First-principles data

crystal; symmetry; system; method; work function Φ [eV]
(010)-oriented Sc4BBr3Cl2 surface; C2/m; film thickness 7.2 Å; TM; 2.87
Mn2Rh3Si (manganese rhodium silicide); Cmmm; (010)-oriented surface, film thickness 6.3 Å; r2SCAN+SOC; 4.62
BaLaAu4 intermetallic; -; (11-20) film, thickness ≈ 7 Å, indices referred to the ordered cell; mTASK; 2.47
CoPt2Ni2Si4 (cobalt platinum nickel silicide); -; (11-20) film, thickness ≈ 8 Å, Ir substituted for the outermost Co; DFT-PBEsol; 5.07